Calculated properties

1. Ru (P6₃/mmc), Zr substituting for Ru at an ⟨a⟩-type edge dislocation on the prismatic plane, Burgers vector 1/3⟨11-20⟩, line along [0001], glide plane (1-100), one defect per 8.5 Å of line: PBEsol nearest-neighbor distance of Zr in the bulk 2.69 Å, q_Löwdin(Zr), bulk 0.03 e